(112) Hf2Cu2Ga3 surface [Cmcm, No. 63] by r²SCAN (remark: on (112), N next to Hf, H to Cu and Hf) → Ea(NH3* dissociation, r2SCAN) 1.06 eV, TS energy for NH3 bond scission calculated with the r2SCAN meta-GGA -0.404 eV
(001) Sc4AsSe4 surface [I4/m, No. 87] by r²SCAN (remark: on (001), N next to Sc, H to As and Sc) → Ea(NH3* dissociation, r2SCAN) 1.41 eV, DFT-r2SCAN reaction barrier for NH3 dissociation starting from the free molecule and clean surface 0.32 eV, TS energy for NH3 bond scission calculated with the r2SCAN meta-GGA 0.318 eV
(100) La3Au7Ge4 surface [C2/m, No. 12] by r²SCAN (remark: on (100), N next to La, H to Ge and La) → Ea(NH3* dissociation, r2SCAN) 0.91 eV, E_ads(dissociated NH3, adjacent fragments, r2SCAN) -0.93 eV, TS energy for NH3 bond scission calculated with the r2SCAN meta-GGA -0.026 eV
(0001) GeSb3Se6 surface [R3, No. 146] by r²SCAN (remark: on the GeSb side of (0001), N next to Ge, H to Se) → Ea(NH3* dissociation, r2SCAN) 1.16 eV, DFT-r2SCAN reaction barrier for NH3 dissociation starting from the free molecule and clean surface 0.84 eV, E_ads(dissociated NH3, adjacent fragments, r2SCAN) 0.71 eV, TS energy for NH3 bond scission calculated with the r2SCAN meta-GGA 0.838 eV
(010) Sr3In3Al2 surface [Cmcm, No. 63] by r²SCAN (remark: on (010), N next to Sr, H to In and Sr) → Ea(NH3* dissociation, r2SCAN) 1.14 eV, DFT-r2SCAN reaction barrier for NH3 dissociation starting from the free molecule and clean surface 0.38 eV, TS energy for NH3 bond scission calculated with the r2SCAN meta-GGA 0.38 eV
(112) Ni4Be3Ge surface [P4/mmm, No. 123] by r²SCAN (remark: on (112), N next to Be, H to Ni) → Ea(NH3* dissociation, r2SCAN) 1.03 eV, DFT-r2SCAN reaction barrier for NH3 dissociation starting from the free molecule and clean surface 0.11 eV, TS energy for NH3 bond scission calculated with the r2SCAN meta-GGA 0.113 eV
(121) Zr3Mn4Ge4 surface [Immm, No. 71] by r²SCAN (remark: on (121), N next to Mn and Zr, H to Zr) → Ea(NH3* dissociation, r2SCAN) 0.96 eV, TS energy for NH3 bond scission calculated with the r2SCAN meta-GGA -0.288 eV
(100) La3Sn surface [Pm-3m, No. 221] by r²SCAN (remark: on the LaSn side of (100), N next to La, H to La and Sn) → Ea(NH3* dissociation, r2SCAN) 0.90 eV, DFT-r2SCAN reaction barrier for NH3 dissociation starting from the free molecule and clean surface 0.12 eV, TS energy for NH3 bond scission calculated with the r2SCAN meta-GGA 0.124 eV
(100) LiY3Te4 surface [I4/mmm, No. 139] by r²SCAN (remark: on (100), next to Y) → Ea(NH3* dissociation, r2SCAN) 1.56 eV, DFT-r2SCAN reaction barrier for NH3 dissociation starting from the free molecule and clean surface 0.54 eV, E_ads(dissociated NH3, adjacent fragments, r2SCAN) -1.00 eV, TS energy for NH3 bond scission calculated with the r2SCAN meta-GGA 0.544 eV
(001) La4Bi2O surface [I4/mmm, No. 139] by r²SCAN (remark: on (001), next to La) → Ea(NH3* dissociation, r2SCAN) 1.50 eV, DFT-r2SCAN reaction barrier for NH3 dissociation starting from the free molecule and clean surface 0.65 eV, TS energy for NH3 bond scission calculated with the r2SCAN meta-GGA 0.651 eV
Ti3InB [Pm-3m], (100) surface by r²SCAN (remark: on the Ti2B side of (100), next to Ti) → Ea(NH3* dissociation, r2SCAN) 0.54 eV, TS energy for NH3 bond scission calculated with the r2SCAN meta-GGA -0.566 eV
(201) Er4SiTe3 surface [Cmmm, No. 65] by r²SCAN (remark: on (201), N next to Er, H to Er and Si) → Ea(NH3* dissociation, r2SCAN) 1.02 eV, E_ads(dissociated NH3, adjacent fragments, r2SCAN) -0.83 eV, TS energy for NH3 bond scission calculated with the r2SCAN meta-GGA -0.077 eV